Simulation summary

When LiMnO2 in P-1 is calculated with LDA+U, the magnetic moment per atom is 0.00 μB per atom.